Computed values

In the lab, SnO (P4/nmm) shows a bulk modulus of 35 GPa. When SnO (stannous oxide) (#31) is calculated with r2SCAN+rVV10, the compression modulus is 22 GPa.

We ran vdW-DF-cx on BaAlSnH (#156) (remark: doubtful: it includes the strain energy of another functional's geometry) and found that its E_form is -0.57 eV atom⁻¹.

We ran r2SCAN+rVV10 on TaMo₃Se₆Te₂ (#1) and found that its cell length a is 3.403 Å, its b lattice parameter is 5.891 Å and its lattice constant c is 13.73 Å.

We ran MACE-MPA-0 (machine-learned potential) on Th2NSbO (I-4m2) (remark: without LO-TO splitting) and found that its highest optical phonon frequency at Γ is 424 1/cm.